Computed values

hybrid DFT (HSE06) predicts that polar orthorhombic (Pca21) HfO2 with Gd on 3.12% of the cation sites and F on 1.56% of the anion sites (fully relaxed, single Hf31GdO63F SQS) has a direction-averaged clamped-strain static permittivity of 20.8, an εa at fixed strain (static, long axis) of 18.3, an ε22(0), electronic plus ionic, at fixed strain of 22.4 and a static k value along the polar c axis at fixed strain of 21.6.